Simulation summary

Q: What does rev-vdW-DF2//r²SCAN+rVV10 give for EtCOOH adsorbed on amorphous SiO2 with 4.1 F per nm² (coverage 0.69 per nm², intact) (remark: not checked against measurements; one small patch, and a learned potential made the glass; the surface is metastable, as it has a lower form)?
A: The E$_{ads}$ (negative for stable adsorption) is -0.58 eV.